First-principles data

Ti6Pb2O (P-3m1) by SCAN → density of states within about 0.4 eV of the Fermi energy 0.948 states/eV per atom
intermetallic Pt2Ni2Cu2Al9 (P3m1, #156), neutral Pt monovacancy (VPt) (site 1 of 2), 45-atom cell by r²SCAN → density of states within about 0.4 eV of the Fermi energy 0.208 states/eV per atom
La8Ge5Sn (I-4, #82), neutral Sn on the Ge site (SnGe) (site 1 of 2), 28-atom cell by GGA-PBEsol → density of states within about 0.4 eV of the Fermi energy 0.632 states/eV per atom
intermetallic Hf2Ni4ZnAl (P-3m1, #164) by HISS → density of states within about 0.4 eV of the Fermi energy 0.444 states/eV per atom
intermetallic Pt5Cu3 (R-3m, #166) by r²SCAN → density of states within about 0.4 eV of the Fermi energy 0.697 states/eV per atom
calcium manganese germanide (CaMn4Ge6) (I-42m, #121) by HSE → density of states within about 0.4 eV of the Fermi energy 0.402 states/eV per atom, near-E_F spin polarization -5.26 %, maximum spin magnetic moment on a single atom 2.970 μB
BaCuGe3 (I4mm) by MS-B86bl → density of states within about 0.4 eV of the Fermi energy 0.275 states/eV per atom
manganese iron silicide (MnFeSi2) (P4/mmm, #123), neutral Mn on the Fe site (MnFe), 32-atom cell by GGA-PBEsol → density of states within about 0.4 eV of the Fermi energy 0.737 states/eV per atom, near-E_F spin polarization -8.53 %, total magnetic moment per cell 2.001 μB, maximum spin magnetic moment on a single atom 0.308 μB